Computed values

Task: estimate the r2SCAN result for an O atom (bonded to 1 In and 2 Ga; 3.36 Å from the defect) at an O vacancy holding one H (charge +1; as H on metal; the missing O was bonded to 3 In and 1 Ga; nearest metals In at 2.5 Å, In at 2.5 Å, In at 2.7 Å, Ga at 2.7 Å and In at 3.0 Å) in amorphous In-Ga-O with In:Ga = 1:1 (remark: not checked against measurements; a learned potential made the glass; includes a lasting rearrangement of the glass; without the cell's charged background, about 0.2 eV higher per unit of positive charge; with the core hole its sign may differ).
Answer: initial-state O 1s binding-energy shift (relative to its element's mean in the defect-free film) 0.64 eV and initial-state O 1s binding-energy shift (relative to the same atom without the defect) 0.30 eV

Q: What does r2SCAN give for an O atom (of a hydroxyl; neighbours Ga at 2.02 Å (which has 5 O), In at 2.11 Å (5 O); H at 0.979 Å; 0.98 Å from the defect) at interstitial H (charge -1; as a hydroxyl; nearest metals Ga at 2.4 Å, Ga at 2.5 Å, In at 2.6 Å, Ga at 3.0 Å and Ga at 3.1 Å) in amorphous In-Ga oxide (In:Ga = 1:5) (remark: not checked against measurements; a learned potential made the glass; metals trap two of the electrons, and in HSE06 such forms are almost never as stable as charge +1; without the cell's charged background, about 0.2 eV higher per unit of positive charge; with the core hole its sign may differ)?
A: The initial-state O 1s binding-energy shift (relative to its element's mean in the defect-free film) is 0.10 eV and the initial-state O 1s binding-energy shift (relative to the same atom without the defect) is -0.15 eV.

Task: estimate the r2SCAN result for an O atom (bonded to 3 In and 1 Ga; 3.54 Å from the defect) at interstitial H (charge +1; as a hydroxyl; nearest metals In at 2.3 Å, In at 2.6 Å, In at 2.7 Å, In at 2.7 Å and Ga at 3.0 Å) in amorphous In-Ga-O with In:Ga = 2:1 (remark: not checked against measurements; a learned potential made the glass; without the cell's charged background, about 0.2 eV higher per unit of positive charge; with the core hole its sign may differ).
Answer: initial-state O 1s binding-energy shift (relative to its element's mean in the defect-free film) 0.29 eV and initial-state O 1s binding-energy shift (relative to the same atom without the defect) 0.08 eV

Task: estimate the r2SCAN result for an O atom (neighbours Ga at 1.87 Å (which has 4 O), Ga at 1.93 Å (4 O), In at 2.13 Å (6 O); 1.46 Å from the defect) at an O vacancy (charge +2; the missing O was bonded to 1 In and 2 Ga; nearest metals Ga at 1.7 Å, In at 2.4 Å, Ga at 2.9 Å, Ga at 3.0 Å and In at 3.4 Å) in amorphous InGaZnO_x (In/Ga/Zn molar ratio 3/2/1) (remark: not checked against measurements; a learned potential made the glass; includes a lasting rearrangement of the glass; without the cell's charged background, about 0.2 eV higher per unit of positive charge; with the core hole its sign may differ).
Answer: initial-state O 1s binding-energy shift (relative to its element's mean in the defect-free film) 0.61 eV and initial-state O 1s binding-energy shift (relative to the same atom without the defect) 0.52 eV

Task: estimate the r2SCAN result for an O atom (bonded to 2 Ga and 1 Zn; 3.86 Å from the defect) at an O vacancy holding two H (charge +2; as one H on metal and a hydroxyl; the missing O was bonded to 2 Ga and 1 Zn; nearest metals Ga at 1.7 Å, Zn at 2.0 Å, Ga at 2.5 Å, Zn at 2.9 Å and Ga at 3.1 Å) in amorphous Ga-Zn-O with Ga:Zn = 2:1 (remark: not checked against measurements; a learned potential made the glass; includes a lasting rearrangement of the glass; without the cell's charged background, about 0.2 eV higher per unit of positive charge; with the core hole its sign may differ).
Answer: initial-state O 1s binding-energy shift (relative to its element's mean in the defect-free film) -0.12 eV and initial-state O 1s binding-energy shift (relative to the same atom without the defect) 0.15 eV

Task: estimate the r2SCAN result for an O atom (bonded to 1 Ga and 2 Zn; 2.82 Å from the defect) at an O vacancy holding one H (charge -1; as H on metal; the missing O was bonded to 3 In; nearest metals In at 1.7 Å, In at 1.7 Å, In at 2.2 Å, Zn at 3.1 Å and Zn at 3.3 Å) in amorphous InGaZnO4 of low density (4.75 g/cm³) (remark: not checked against measurements; a learned potential made the glass; it may ionize in a larger cell; metals trap two of the electrons, and in HSE06 such forms are almost never as stable as charge +1; without the cell's charged background, about 0.2 eV higher per unit of positive charge; with the core hole its sign may differ).
Answer: initial-state O 1s binding-energy shift (relative to its element's mean in the defect-free film) -0.14 eV and initial-state O 1s binding-energy shift (relative to the same atom without the defect) 0.25 eV

Task: estimate the r2SCAN result for an O atom (bonded to 2 In and 1 Ga; 2.96 Å from the defect) at an O vacancy (charge +2; the missing O was bonded to 1 In and 2 Ga; nearest metals In at 2.4 Å, Ga at 2.5 Å, Ga at 2.6 Å, Ga at 2.8 Å and Ga at 3.2 Å) in amorphous In-Ga oxide (In:Ga = 1:2) (remark: not checked against measurements; a learned potential made the glass; includes a lasting rearrangement of the glass; without the cell's charged background, about 0.2 eV higher per unit of positive charge; with the core hole its sign may differ).
Answer: initial-state O 1s binding-energy shift (relative to its element's mean in the defect-free film) -0.14 eV and initial-state O 1s binding-energy shift (relative to the same atom without the defect) 0.18 eV